Simulation summary

When chalcopyrite ZnSiAs2 in I-42d (carriers: electrons) is calculated with HSE06 without spin-orbit coupling, at 300 K, the density-of-states mass of the electrons in HSE06 without spin-orbit coupling is 0.55 mₑ.